HISS predicts that an N dangling bond (backed by two Si) with added H near the interface of Si3N4 on the polar faces of GaN (3.4 Å into the amorphous Si3N4 from interface 2, the N face, (000-1), of GaN against Si3N4) (remark: one site in one model; the defect moves or rebonds away from this site; its rebonding leaves an atom further out short of a bond; a lower structure may be missing; a form with H as a separate proton is probably lower; not checked against measurements) has an energy gain upon attaching an isolated hydrogen atom with the electron chemical potential at the VBM of GaN of 2.97 eV.
r2SCAN+rVV10 with HSE06 band edges + a polaron self-interaction correction gives K replacing Cd in Mg3CdTe4 (P-43m, No. 215) (an ordered alloy, in the growth that favours it most, with chemical potentials relative to the elements of -2.04 eV for K and -0.94 eV for Cd) (remark: not converged with the cell's size; not checked against measurements) a defect formation energy at the valence band maximum (q = 0) of 1.77 eV.
PBEsol at r2SCAN's lattice gives P replacing N next to a native Ga interstitial in wurtzite GaN (charge +3, Cs symmetry, local vibrational mode: the highest of 3, mainly a stretch of Ga-P, in a phonon gap) (remark: its lab check passed, but had no case like this) a harm. freq. of 439 cm^-1.
r2SCAN meta-GGA gives a Ga atom (bonded to 4 O at 1.83 to 1.96 Å) in amorphous Ga-Zn oxide (Ga:Zn = 1:1) (defect-free, quenched sample 5) (remark: such values missed their lab check; a learned potential made the glass) a nuclear quadrupole coupling constant C_Q of ⁷¹Ga of -21.3 MHz and an electric field gradient asymmetry parameter of 0.88.
B3LYP-D4/C-PCM gives the fifth transition state in the aqueous cleavage of the Si-N bond of SiF3-N(SiH3)2 (a cluster model of silicon nitride) by acetic acid (3 further explicit waters, etchant at 1 mol/L, associative path; at this point: Si-N breaks and H transfer) a r(Si–N_leaving) of 3.121 Å and a magnitude of the imaginary frequency ν‡ of 63 cm^-1.
optB86b-vdW on r2SCAN geometries predicts that Re replacing Al in CuAl2 (I4/mcm, No. 140) (rich limits set by the pure elements or spontaneous vacancies, ignoring other compounds) (remark: not checked against measurements) has a solution energy of Re under Cu-rich conditions, relative to bulk Re of 0.96 eV and a solution energy of Re under Al-rich conditions, relative to bulk Re of 1.20 eV.
GGA-PBEsol predicts that In randomly substituted for W in W (Im-3m, No. 229) (12.0 per 100 lattice sites) has a crystal density of 18.2 g/cm3 and a volume change relative to the perfect crystal with the same number of lattice sites (uncertainty at least 0.5 percentage points) of 3.1 %.
HSE06 hybrid DFT predicts that Al-substituted Hf site at the (110) twin boundary of monoclinic-phase HfO2 (charge -1, one solute atom per 1.15 nm²) (remark: not checked against measurements; no finite-size charge correction) has a min E_seg vs. substitutional solute in bulk HfO2 (E_seg < 0: segregation favored) of -0.44 eV.